Task: estimate the rev-vdW-DF2 result for a (001)-oriented orthorhombic CaMgS$_2$ surface (space group Cmcm) (13.7 Å thick).
Answer: theoretical smallest direct gap 3.058 eV

Task: estimate the HSE result for a (100)-oriented orthorhombic zinc metasilicate surface (space group Pnma) (9.8 Å thick).
Answer: theoretical smallest direct gap 4.345 eV

Q: What does HSE give for orthorhombic MgNb$_2$S$_4$ (space group Pnnm)?
A: The theoretical smallest direct gap is 1.420 eV.

Q: What does PBEsol+D3(BJ) give for a (010)-oriented monoclinic S$_2$SnSr surface (space group P2$_1$/m) (10.4 Å thick)?
A: The theoretical smallest direct gap is 0.772 eV.